Computed values

| compound | space group | case | method | remark | result | experiment |
|---|---|---|---|---|---|---|
| TaNb3Se8 | R3m | - | rVV10 | doubtful: the cell and its end members may not have kept one structure | energy of mixing from TaSe2 and NbSe2 in the R3m structure -2.498 meV/atom | - |
| CaIn<sub>2</sub>PbBr<sub>6</sub> | R3 | - | SevenNet-0 (machine-learned potential) | without LO-TO splitting | top optical phonon 160 cm-1 | - |
| BaLa<sub>2</sub>ZrO<sub>6</sub> | R3 | - | PBEsol | without LO-TO splitting | top optical phonon 591 cm-1 | - |
| MgSnO3 | P21/m | +1.5% biaxial strain in the (001) plane | SOGGA11-X | - | computed band gap 5.3 eV | MgSnO3 (phase not stated): optical gap = 3.38 eV (film, direct allowed, spray-deposited from 1:1 Mg:Sn solution, annealed at 500 C, Tauc plot) |